{"formula": "Ti2GeO3", "sg": "Imm2", "xc": "r2SCAN+U", "cell volume per atom [A^3/atom]": 13}
{"formula": "Rh9Zr2Sc5Y4B16", "sg": "P6/mmm", "xc": "PBEsol", "formation energy from the elements [eV atom⁻¹]": -0.9}
{"formula": "Be4Ni3Al5O16", "sg": "P1", "xc": "r2SCAN+U", "theoretical density [g/cm³]": 4.29, "decomposition energy ΔEd (compound minus competing phases) [meV/atom]": 39}
{"formula": "FeCo2CuO5", "sg": "P2_1/m", "xc": "r2SCAN+U", "magnetization M [μB/atom]": 0.0}